Q: What does r2SCAN molecular dynamics give for the recoil ejection of Ru from the surface of O-modified Ru(0001) (7.9 O nm⁻² added to the bare surface) (Ru kicked along the outward surface normal with 11.2 eV, bonded by 9 Ru-Ru and 2 Ru-O bonds, 1.16 Å beneath the topmost atom, 0.76 nm² supercell, T = 0 K, single trajectory)?
A: The maximum force opposing ejection of the Ru atom is 5.95 eV/Å, the outward z-displacement of Ru at max. force is 0.49 Å, the angle between the flight direction and the surface normal as the Ru comes clear is 28 degrees, the E_∥ of Ru as it clears the surface is 0.09 eV, the slab kinetic energy as the Ru atom clears the surface is 0.90 eV and the largest displacement of any substrate atom when the ruthenium atom breaks free of the surface is 0.35 Å.